Simulation summary

## ZnMgSSe (No. 6), (1,1) superlattice
PBE results
density ρ: 3.573 g/cc
average nearest-neighbor distance ⟨d_NN⟩: 2.423 Å
lattice constant a: 6.599 Å
lattice parameter b: 4.041 Å
length of lattice vector c: 6.998 Å
∠(a, c) of the conventional cell: 90.05 degrees

## NbTaZr2C2N2 (No. 6), (1,1) superlattice
PET-OMat-S (machine-learned potential) results
formation energy per atom: -1.13 eV per atom

## MoS2, sheet, two layers, turned 180°, S over a hollow
PBE+D3(BJ) results
computed bandgap energy: 1.25 eV

## GaInSe2, ultrathin sheet, double layer, interlayer rotation 180°, Se–Se eclipsed across the interface
PBE0@PBE results
remark: doubtful
VBM depth below vacuum: 6.57 eV

## Hf4CN3 (No. 12)
SCAN results
mean density of states in a window of roughly ±0.4 eV centred on E_F: 0.252 states/eV per atom

## AlSb (F-43m)
mBJ results
remark: doubtful
electron effective mass: 0.20 m_0
expt.: electron mass 0.29 m_e (zincblende, conductivity)

## K4Ag2AsP (Amm2), 1 + 1 superlattice
r2SCAN results
average bond length from P to its 2 closest atoms: 2.441 Å

## 1T-TiSeS, (1,1) superlattice
r2SCAN+D3(BJ) results
density ρ: 4.308 g/cc
average nearest-neighbor distance ⟨d_NN⟩: 2.457 Å
lattice constant a: 3.466 Å
length of lattice vector c: 5.886 Å
average bond length from Se to its 3 closest atoms: 2.556 Å
average bond length from S to its 3 closest atoms: 2.407 Å

## Ni2CrMnAs2 (No. 25), (1,1) superlattice
MS2 results
total magnetic moment per atom: 0.80 μB/atom

## LiNaSb2Se4 (No. 11), (2,2) superlattice
r2SCAN results
average bond length from Na to its 6 closest atoms: 2.993 Å

## NiPtCo (No. 44)
LDA results
spin polarization near E_F: -52.62 %
largest local spin magnetic moment μ_spin: 1.861 μB

## Hf2PdZn (P4/mmm)
PBEsol results
mean density of states in a window of roughly ±0.4 eV centred on E_F: 0.764 states/eV per atom